Calculated properties

Crystal  Space group  Case  Functional  Remark  Result
ordered AlSnSe1.5S0.5  Fmm2, No. 42  -1.5% uniaxial strain along [010]  DFT-PBEsol  without LO-TO splitting  highest zone-center phonon frequency 437 cm-1
PtCu3  Pm-3m  at 3 GPa  PET-OMAD-S (machine-learned potential)  -  lowest optical phonon at the zone centre (negative if imaginary) 137.6 cm⁻¹
Ta4Mo  I4/m, No. 87  -  HSEsol  -  calculated band gap 0.00 eV
Rb2KTcO4  I-4, No. 82  -  HLE16  doubtful  mean electronic relative permittivity 2.609; long-wavelength refractive index (mean over directions) 1.615
ordered GaP0.8Sb0.2  Imm2, No. 44  +1% biaxial strain in the (100) plane, other dimensions held  DFT-PBEsol  without LO-TO splitting  highest zone-center phonon frequency 364 cm-1
Mo2Ag2Cu  I4mm  at 4 GPa  DFT-r2SCAN  -  density of states within about 0.2 eV of the Fermi level 0.634 states/eV per atom
Ba2CaH6  Fm-3m  -  DFT-PBEsol  -  lowest optical phonon at the zone centre (negative if imaginary) -200.8 cm⁻¹; mean electronic relative permittivity 5.054; long-wavelength refractive index (mean over directions) 2.248; birefringence (extraordinary less ordinary index) 0.000
CaYCo2Ge2  P-3m1  -  DFT-PBEsol  -  lowest optical phonon at the zone centre (negative if imaginary) 103.4 cm⁻¹
Al2NP  Cm  -2% uniaxial strain along [100]  TM  -  energy relative to the unstrained cell 3.929 meV/atom; uniaxial stress, positive in tension -4.257 GPa
Mg4Cu4As3P  I4mm  -  vdW-DF3-opt2  -  density of states within about 0.4 eV of the Fermi level 0.078 states/eV per atom
Sr2CdSb2  Cmc2_1, No. 36  +0.5% uniaxial strain along [001]  PET-MAD-S 1.6 (machine-learned potential)  -  energy relative to the unstrained cell 0.059 meV/atom; uniaxial stress, positive in tension 0.116 GPa
Ir4Cu3  R3, No. 146  at 5 GPa  DFT (LDA)  -  density of states within about 0.2 eV of the Fermi level 0.955 states/eV per atom